Calculated properties

1. SnAt2, sheet, two layers, turned 180°, At over At: rVV10 ionization energy 5.42 eV
2. CaCo2SiGe in I4mm: LDA mean density of states in a window of roughly ±0.4 eV centred on E_F 0.548 states/eV per atom
3. Te2As2S, atomically thin sheet, two layers, parallel, Te over S: LDA ionization energy 5.06 eV
4. K6OSeS in P-3m1, 2 + 2 superlattice: MACE-MPA-0 (machine-learned potential) volume per atom 28.5 Å^3/atom
5. IrCo4Ni intermetallic in C2: TASK computed band-gap energy 0.00 eV
6. Y2FeAu intermetallic in P4/mmm: LDA (VWN) computed band-gap energy 0.00 eV
7. Zr4MnFeZn2 in P4/mmm, 1 + 1 superlattice: LAK reflectance R at λ = 589 nm 53.95 %, index of refraction n for 589 nm light 3.942, optical constant k at λ = 589 nm 3.134, index of refraction n for 193 nm light 1.274, optical constant k at λ = 193 nm 2.313
8. LuScH2Br4 in P-3m1, 2 + 2 superlattice: r2SCAN+D3(BJ) (remark: doubtful) electron effective mass 5.36 mₑ
9. La4Zn2Al in R-3m: PET-OMat-S (machine-learned potential) volume per atom 29.1 Å^3/atom
10. SnGeS4 in I-4, 1 + 1 superlattice: WC electron effective mass 0.33 mₑ
11. Zr2PtCo3Si4 in P-4m2: HSE06 mean density of states in a window of roughly ±0.4 eV centred on E_F 0.305 states/eV per atom
12. Mn3Fe3Ge2 in Pmmm, 1 + 1 superlattice: PBEsol (remark: doubtful) heat of formation -0.13 eV per atom
13. AgAu intermetallic in Pm-3m, 1 + 1 superlattice: rSCAN volume per atom 17.7 Å^3/atom
14. Na2RhSbSe4 in P2/m, 1 + 1 superlattice: PBEsol compression modulus 45 GPa
15. TiVN2 in P-3m1, 3 + 3 superlattice: PET-OMat-S (machine-learned potential) volume per atom 9.2 Å^3/atom
16. LaSCl in P4/nmm: PET-OMat-S (machine-learned potential) heat of formation -2.32 eV per atom